r2SCAN+rVV10 gives a cubic TlBr(110)/tetragonal SnO₂(110) stack a work of separation of 0.829 J/m², a shortest distance across of 2.37 Å and an interface dipole of -1.58 eV.
r2SCAN+rVV10 predicts that a hexagonal VB₂(101̄1)/face-centered cubic Au(111) stack, lattice match 2 has a work of separation of 2.21 J/m², a shortest distance across of 2.20 Å and a contact potential of -0.433 eV.
r2SCAN+rVV10 gives a rhombohedral YI₃(0001)/α-CaF₂(111) stack a work of separation of 0.184 J/m², a shortest distance across of 3.25 Å and an interface dipole of -0.171 eV.
r2SCAN+rVV10 predicts that a tetragonal Ag₂BaGeS₄(100)/hexagonal PbI₂(0001) [4H polytype] stack has a work of separation of 0.177 J/m², a shortest distance across of 3.52 Å and an interface dipole of 0.175 eV.
r2SCAN+rVV10 predicts that a cubic Si(100)/rhombohedral CaPtF₆(112̄0) stack has a work of separation of 4.03 J/m², a shortest distance across of 1.60 Å and an interface dipole of -0.907 eV.
r2SCAN+rVV10 gives a face-centered cubic Pt(100)/cubic CdSe(110) stack, lattice match 2 (remark: this method failed a lab check: work of separation) a work of separation of 2.06 J/m².
r2SCAN+rVV10 predicts that a hexagonal Nb₂AlC(0001)/trigonal SrSb₂O₆(101̄1) stack, lattice match 3 (remark: this method failed a lab check: work of separation) has a work of separation of 3.83 J/m².
r2SCAN+rVV10 gives an orthorhombic Ru₄Si₃(010)/fcc Cu(111) stack, lattice match 2 a work of separation of 3.49 J/m², a shortest distance across of 2.42 Å and a contact potential of -0.141 eV.
r2SCAN+rVV10 gives a tetragonal Sn(101)/hexagonal La(0001) stack, lattice match 2 a work of separation of 2.06 J/m², a shortest distance across of 3.18 Å and a contact potential of 1.08 eV.
r2SCAN+rVV10 predicts that a cubic YP(100)/cubic CdTe(100) stack (remark: this method failed a lab check: work of separation) has a work of separation of 0.614 J/m².
r2SCAN+rVV10 predicts that Fm-3m Cu(100) on P-43m Cu3VSe4(100) (remark: this method failed a lab check: work of separation) has a work of separation of 1.09 J/m².
r2SCAN+rVV10 gives Al₃Sc(111) on a MgO(110) (rock salt type) substrate (remark: this method failed a lab check: a work of adhesion's change between two substrates) a work of separation of 1.76 J/m², a work of adhesion (at most twice the metal's surface energy) of 1.76 J/m² and a contact angle of 80.2 degrees.
r2SCAN+rVV10 gives a cubic NbO(100)/hexagonal WC(101̄0) stack a work of separation of 6.65 J/m², a shortest distance across of 2.23 Å and a contact potential of -2.44 eV.
r2SCAN+rVV10 predicts that a monoclinic YTaO₄(001)/orthorhombic perovskite NaMgF₃(010) stack has a work of separation of 1.57 J/m², a shortest distance across of 2.02 Å and an interface dipole of 0.0660 eV.
r2SCAN+rVV10 predicts that R-3m PtCoO2(01-12) on P4/nmm ThOTe(001) (remark: this method failed a lab check: work of separation) has a work of separation of 0.508 J/m².
r2SCAN+rVV10 predicts that P-3m1 ZrS2(0001) on Fm-3m SnTe(100) has a work of separation of 0.376 J/m², a shortest distance across of 3.26 Å and an interface dipole of 1.02 eV.